Simulation summary

According to rev-vdW-DF2, the band of the bend of OH bonded to Hf and Si (the lower in wavenumber of 2 such; one mode per cell) at the reacting site before the step Hf-O-H* + HfCl4 → Hf-O-HfCl3* + HCl (earlier: HfCl4 binds at O-H and loses Cl as HCl, then H2O replaces the grafted group's Cl with OH, releasing HCl (three times)) on (101) surface of α-cristobalite SiO₂ with 4.9 Q³ silanols/nm² (cell covering 1.6 square nanometres) (remark: such values missed their lab check in r2SCAN+rVV10; less sure, as it couples to atoms that were held) has a harmonic wavenumber of 498 cm-1. At the ωB97X-D3(BJ) level, gaseous Fe(CO)2⁻ (doublet, anion of: dicarbonyliron) (remark: a ground state's spin is unsure) shows a Fe-C distance (center to ligand) of 1.809 Å and a C-Fe-C angle of 180 degrees. At the DFT (LDA) level, Si-doped polar orthorhombic ZrO₂ (Pca2₁) with Si on 6.25% of cation sites ((001)-oriented film, ε = -2% (biaxial), one Zr₃₀Si₂O₆₄ special quasirandom structure, monodomain, x1 along the long cell axis, x3 along P referenced to fluorite) (remark: not checked against measurements; functionals disagree widely) shows a piezoelectric constant e33 of -1.96 C/m². At the DFT-HSE06 level, amorphous indium gallium oxide (2:1 In:Ga) with one O replaced by F (in place of an O atom that was bonded to four In atoms at 2.12, 2.15, 2.24 and 2.26 Å) (remark: a learned potential made the glass; not checked against measurements; one site in one model) shows a reaction energy of filling the O vacancy (negative if favourable) (from ½F2, charge 0 when empty and +1 when filled, Fermi level at the conduction band minimum) of -4.67 eV and a reaction energy of filling the O vacancy (negative if favourable) (from ½F2, charge +2 when empty and +1 when filled, Fermi level at the conduction band minimum) of -4.49 eV. At the PBEsol ΔSCF on r2SCAN+rVV10 geometries level, a Cl atom (bonded to Si, and to Ti of the surface; one of 2 alike) of intact adsorbed SiCl4 on clean C54-TiSi₂(001) slab (adsorbate coverage of 0.64 per nm²) (remark: not checked against measurements; the thin slab distorts; the surface is metastable, as it has a lower form; at best metastable, as a reacted form is lower) shows a core-level Cl 2p3/2 binding-energy shift (relative to Cl bonded to Si in gaseous SiCl4, after adding the adsorbate-free surface's work function) of -1.98 eV. According to DFT-r2SCAN, an In atom (bonded to 6 O at 2.13 to 2.37 Å) in low-density a-InGaZnO₄ (ρ = 5.24 g/cm³) (melt-quench model no. 8, without defects) (remark: such values missed their lab check, which had only other elements; a learned potential made the glass) has a quadrupole coupling C_Q of ¹¹⁵In of 138 MHz and a field-gradient asymmetry η of 0.63. At the r2SCAN + transition-state theory with r2SCAN vibrations level, copper–aluminum divacancy in Cu₃Al in Pmmn (axes labelled so that a is shorter than b) (remark: this method missed its lab check on diffusion in compounds; its lowest form is 2 × Cu vacancy plus Cu on Al's site; a lower path may exist) shows a log10 of the defect's own diffusion coefficient in cm²/s at 300 °C (along c) of -11.2. At the scalar-relativistic PBE0 level, an isolated pair of neutral Br and Rh atoms (lowest electronic state found, spin-unrestricted) (remark: the basis may hold a barely bound electron too tightly; unlike r2SCAN's) shows a net number of unpaired spins (0.35 Å apart) of 2 and a net number of unpaired spins (0.4 Å apart) of 0.00. According to DFT-r2SCAN, O-vacancy defect in an a-Ga-Zn-O film composition of Ga:Zn = 2:1 (atomic) (168-atom model no. 3) (remark: a learned potential made the glass; not checked against measurements; the RPA puts such levels lower in energy) has a transition level below conduction band (+2/0, between each charge's most stable site) of -0.17 eV. At the B2GP-PLYP-D3(BJ)//ωB97X-D3(BJ) level, the gas-phase bond fission of AsClBr yielding AsCl + Br (remark: not checked against measurements) shows a bond dissociation energy at 0 K of 2.58 eV. At the PBEsol ΔSCF on HSE06 geometries level, an N atom (bonded to 2 Si at 1.70 to 1.72 Å and 1 Al at 1.85 Å; 1.0 Å into the amorphous Si3N4 from the interface at the metal face (0001) of Al0.25Ga0.75N) in a stack of Al₀.₂₅Ga₀.₇₅N with Si₃N₄ films on its polar faces (remark: atoms' shifts narrowly missed their lab check; one small model of the interface; includes this model's interface dipole) shows a core-level N 1s binding-energy shift (relative to the mean line inside the Al0.25Ga0.75N) of -0.15 eV, an initial-state part of the N 1s shift (relative to the mean line inside the Al0.25Ga0.75N) of -0.78 eV and a final-state (screening) part of the N 1s shift (relative to the mean line inside the Al0.25Ga0.75N) of 0.63 eV. At the B2GP-PLYP-D3(BJ)//ωB97X-D3(BJ) level, dissociative ionization of gaseous ZrF(NH₂) into Zr(NH₂) + F⁺ + 2 e⁻ by electron impact (remark: not checked against measurements; a ground state's spin is unsure; spin-contaminated) shows a thermochemical threshold energy at 0 K of 24.04 eV. At the rev-vdW-DF2 level, an ordered monolayer of the carboxylic acid C7H6O2 (R-COOH → RCOO* + H*, R = phenyl, H* on a surface anion) on clean monoclinic ZrO₂(1̄11) (4.51 molecules per square nanometre, with 2 in the computational cell) (remark: this kind of calculation missed its lab check) shows a monolayer thickness (from the uncoated surface's top atom to the molecules', not counting H) of 5.9 Å. At the transition-state theory on optB88-vdW//r2SCAN+rVV10 level, the reaction N-H* + RuO4 → N-RuO3(OH)* on AlN(0001) with 0.75 ML NH₂ + 0.25 ML NH₃ on the surface Al atoms (supercell area 1.00 nm², p_gas = 10 Pa) (remark: r2SCAN+rVV10 missed its lab check on sticking probabilities; the polar slab has an unscreened field) shows a Arrhenius activation energy of the reaction from the adsorbed state (250 °C) of 2.03 eV, a log10 of the rate constant of the reaction from the adsorbed state in s⁻¹ (250 °C) of -7.7, a log10 of the reverse rate constant in s⁻¹ (250 °C) of 8.0 and a log10 of the forward rate per site in s⁻¹, ignoring the reverse reaction (250 °C) of -14.4. At the DFT-r2SCAN level, one In interstitial in FSG (SiOF) with 7% F (net charge +1, Fermi energy at midgap, cell average over ground-state sites) (remark: not checked against measurements; the glass is a bond-switching model) shows a solution energy (against bulk In) of 0.34 eV and a solution energy (against a free In atom) of -2.06 eV. According to optB88-vdW//rev-vdW-DF2, H₂O_ads + O_ads → 2 OH_ads over CoSi₂(111) with Si termination (remark: not checked against measurements) has a reaction energy (each species adsorbed separately) of -0.96 eV. According to r2SCAN+rVV10//rev-vdW-DF2, Mo(N(CH3)2) adsorbed on Mo(111) (remark: the same calculation in rev-vdW-DF2 missed its lab check) has a formation energy (against Mo(s), CH4(g), NH3(g) and H2(g)) of 0.61 eV. According to DD-r2SCAN, Cl_O-Hᵢ in cuprite red copper oxide (lowest formation energy configuration for each q) (remark: not checked against measurements) has a relaxation volume (charge +1, Fermi level at the valence band top) of 8.0 Å³ and a relaxation volume (charge +1, Fermi level at the conduction band bottom) of 11.3 Å³. According to B2GP-PLYP-D3(BJ)//ωB97X-D3(BJ), the gas-phase dissociative electron attachment e⁻ + PO(OMe)2 → P(OMe)2⁻ + O (remark: not checked against measurements) has a thermochemical threshold energy at 0 K of 4.86 eV. According to RPBE//rev-vdW-DF2, dissociation of adsorbed CH₃CH(CH₃)CH₃ into adsorbed CH₃CH(CH₂)CH₃ and an adsorbed H atom on Al-terminated γ-TiAl(110) (remark: the reactant is unbound in this method, so this means little) has an activation barrier from the adsorbed reactant of 1.82 eV. At the r2SCAN+rVV10 level, a polar o-phase (Pca21) HfO₂ (011) film with 8 layers of metal ions and vacuum on both sides ([001] polar axis, adsorbate-free, equilibrium in-plane lattice, areas and face polarity taken before relaxation) (remark: this method missed its lab check; the film left that phase as it relaxed, and what it became depends on the search) shows a change from the bulk in the spacing between cation layers 7 and 8 (counted from the polarization's positive face) of -38.7 %. At the r2SCAN on PBEsol geometries level, a random distribution of interstitial hydrogen in copper in Fm3̄m (concentration of 5.8 per 100 host sites) shows a density of states at the Fermi level of 0.27 states/(eV atom). At the DFT-r2SCAN level, a single O atom inserted into amorphous TiSi (in one cell, at the most stable site, with nearby atoms Ti 2.02, Ti 2.03, Ti 2.10, Ti 2.17, Ti 2.23 Å away) (remark: a learned potential made the glass) shows a Bader charge of O of -1.37 e, a rough partial volume of O of 3.7 Å³ and a largest displacement of a host atom (one of Si) of 1.46 Å. According to ωB97X-D3(BJ), gaseous SiHCl2Br⁻ (doublet, anion of: bromodichlorosilane) has a Hirshfeld spin population on the H atom of 0.03, a lowest Hirshfeld spin population on one Cl atom of 0.06, a highest Hirshfeld spin population on one Cl atom of 0.16 and a Hirshfeld spin population on the Br atom of 0.21. According to transition-state theory on rev-vdW-DF2//r2SCAN+rVV10, HfCl4 adsorbed on a full inhibitor layer of aniline (bound by aniline + OH* → C6H6N* + H2O; 3.9 per nm²) on amorphous Ta2O5 with 4.7 OH per nm² (1.27 nm² cell, gas at 10 Pa) (remark: not checked against measurements; one patch of a glass that a learned potential made; the slab has a lower form; with estimated vibrations) has a log10 of the equilibrium fractional coverage by the intact molecule, ignoring reactions (250 °C) of -8.4. According to r2SCAN-D4//ωB97X-D3(BJ), the bimolecular gas-phase exchange MoO₂Cl₂ + Zn(C₂H₅)₂ → MoO₂(C₂H₅)Cl + Zn(C₂H₅)Cl (remark: not checked against measurements) has a reaction enthalpy at 298 K of -48.3 kJ/mol. At the HSE06-D3(BJ)//r2SCAN+rVV10 level, the reaction Ru(cymene)(chd) → Ru(cymene)* + chd (Ru(cymene)(chd) = (1,3-cyclohexadiene)(p-cymene)ruthenium) on Si(100)-(2×1), with one H on each dimer atom (1.18 nm² cell) (remark: not checked against measurements) shows a reaction energy (from the separated reactants to the separated products) of -0.08 eV. At the DFT-HSE06 level, Pca2₁ HfO₂ with 12.5% Bi on cation sites, compensated by vacancies on 3.12% of O sites (σ = 0, single SQS configuration, Hf₂₈Bi₄O₆₂) (remark: not checked against measurements) shows a theoretical band gap (counting any defect levels) of 3.81 eV. At the r2SCAN + T-matrix and Boltzmann transport level, a Feᵢ center in diamond-cubic germanium (charge state +1, 3 unpaired electrons, free-carrier scattering neglected, defect concentration 1 × 10²⁰ cm⁻³) (remark: this method missed its lab check on dopants that give free carriers; leaves out scattering by the defect's spin or reorientation; rough, as its electronic state depends on the k-points; rough, as an atom is too loosely held to be harmonic) shows a mean phonon-defect scattering rate (0.5 THz) of 0.080 ns⁻¹, a mean phonon-defect scattering rate (1 THz) of 96 ns⁻¹, a mean phonon-defect scattering rate (1.5 THz) of 53 ns⁻¹, a mean phonon-defect scattering rate (2 THz) of 38 ns⁻¹, a mean phonon-defect scattering rate (3 THz) of 49 ns⁻¹ and a mean phonon-defect scattering rate (4 THz) of 28 ns⁻¹. At the r2SCAN+rVV10 level, a short-circuited RuAl(110)/ZrO₂(001)/RuAl(110) capacitor with a ferroelectric Pca2_1 film (8 cation planes thick, CsCl-type RuAl strained to fit the film, abrupt single-domain model, polarization counted from cubic fluorite, at the interface that the polarization points toward) (remark: not checked against measurements) shows an areal density of contacts from the film's Zr to the electrode's Ru of 16.3 per nm², a shortest length of contacts from the film's Zr to the electrode's Ru of 2.60 Å, a mean length of contacts from the film's Zr to the electrode's Ru of 3.10 Å, an areal density of contacts from the film's Zr to the electrode's Al of 13.8 per nm², a shortest length of contacts from the film's Zr to the electrode's Al of 2.85 Å and a mean length of contacts from the film's Zr to the electrode's Al of 3.12 Å. At the scalar-relativistic LDA level, a free pair of neutral gallium and lutetium atoms (lowest unrestricted SCF solution located) (remark: unlike r2SCAN's) shows a net number of unpaired spins (0.9 Å apart) of 0.00. At the ωB97M-V/SMD//B3LYP-D4 level, H₃PO₄-facilitated water attack on cluster-modeled SiO₂ (Si(OH)F₂-OSiH₃) with Si-O bond rupture in an aqueous medium (explicit solvation by 3 further H2O, 1 mol dm⁻³ etchant, by an associative mechanism) (remark: this method missed its lab check) shows a gas-phase electronic part of the Gibbs energy barrier at 25 °C of -27.8 kJ/mol, a continuum solvation part of the Gibbs energy barrier at 25 °C of 13.1 kJ/mol, a zero-point part of the Gibbs energy barrier at 25 °C of 13.1 kJ/mol, a thermal enthalpy part of the Gibbs energy barrier at 25 °C of -5.6 kJ/mol and an entropic (-TΔS) part of the Gibbs energy barrier at 25 °C of 66.7 kJ/mol.